First-principles data

## wurtzite indium monobismuthide
r2SCAN+rVV10 results
In 5s projected DOS at the Fermi level (states/eV per In atom): 0.001
In 5p projected DOS at the Fermi level (states/eV per In atom): 0.007
Bi 6s projected DOS at the Fermi level (states/eV per Bi atom): 0.001
Bi 6p projected DOS at the Fermi level (states/eV per Bi atom): 0.033